Calculations on AgInTeS (Cc) with r²SCAN+rVV10 yield a V_zz(Te) of -28.3 ×10²¹ V/m², an asymmetry parameter of the electric field gradient at Te of 0.55, a V_zz(S) of -6.19 ×10²¹ V/m², an asymmetry parameter of the electric field gradient at S of 1, a modulus of the sulfur nuclear quadrupole coupling e²Qq/h of 10.4 MHz and a highest NQR transition frequency for S of 5.99 MHz. With r²SCAN, we obtain for Ba3Ag2Zn3 (Cmcm) a V_zz(Ag) of 9.84 ×10²¹ V/m² and an asymmetry parameter of the electric field gradient at Ag of 0.24. With r²SCAN, we obtain for La₃CuGeS₇ (P6₃) a V_zz(La) of -8.70 ×10²¹ V/m², an asymmetry parameter of the electric field gradient at La of 0.98, a modulus of the lanthanum nuclear quadrupole coupling e²Qq/h of 43.4 MHz, a highest NQR transition frequency for La of 8.33 MHz, a V_zz(Cu) of 7.85 ×10²¹ V/m² and an asymmetry parameter of the electric field gradient at Cu of 0.00. With r²SCAN, we obtain for La₂Ir₃CuSn₄ (P4̄m2) a V_zz(La) of 7.05 ×10²¹ V/m², an asymmetry parameter of the electric field gradient at La of 0.55, a modulus of the lanthanum nuclear quadrupole coupling e²Qq/h of 35.1 MHz, a highest NQR transition frequency for La of 7.29 MHz, a V_zz(Cu) of 2.00 ×10²¹ V/m² and an asymmetry parameter of the electric field gradient at Cu of 0.00.